Calculated properties

a Ge dangling bond (backed by three Ge) near the interface of GeO2 on Ge(001), 1.5 Å into the Ge from interface 2, total charge 0, reaction: Ge-H + H2O → Ge-OH + H2
functional: r2SCAN+rVV10
remark: one path at one site in one model; the products have a lower arrangement; not checked against measurements
relative energy of the final state (zero = neutral passivated site alone + H2O gas): -0.07 eV

silicon dangling bond back-bonded to three silicon atoms near the interface of HfO2 with Si(001), 0.7 Å into the Si from interface 2, the lower (001) face of Si against HfO2, total charge 0, reaction: Si-H + H2O → Si-OH + H2
functional: DFT-r2SCAN
remark: one path at one site in one model; an end point may not be fully relaxed; the path dips below its end; not checked against measurements
relative energy of the final state (zero = neutral passivated site alone + H2O gas): -1.50 eV

Si₂Ge≡Ge• centre near the SiO2/relaxed Si0.25Ge0.75(001) interface, 0.9 Å into the Si0.25Ge0.75 from interface 1, total charge 0, reaction: Ge-H + H2O → Ge-OH + H2
functional: RPBE
remark: one path at one site in one model; an end point may not be fully relaxed; the products have a lower arrangement; not checked against measurements
relative energy of the final state (zero = neutral passivated site alone + H2O gas): 1.21 eV